First-principles data

| crystal | symmetry | theory | formation energy [eV/atom] |
|---|---|---|---|
| Al2HgCl8 | C2/c | r2SCAN+rVV10 | -1.55 |